1. amorphous InGaZnO4, H atom (neighbours Ga at 1.58 Å (which has 3 O), Zn at 1.95 Å (3 O); nearest O at 2.72 and 2.75 Å) at an O vacancy holding one H (charge -1; as H on metal; the missing O was bonded to 2 Ga and 1 Zn; nearest metals Zn at 1.6 Å, Ga at 1.8 Å, Ga at 1.9 Å, Zn at 3.2 Å and In at 3.3 Å): LAK on r2SCAN geometries (remark: such values missed their lab check, which had only other elements; a learned potential made the glass; it may ionize in a larger cell; metals trap two of the electrons, and in HSE06 such forms are almost never as stable as charge +1) electric quadrupole coupling constant C_Q of the ²H nucleus 0.084 MHz, electric field gradient asymmetry parameter 0.10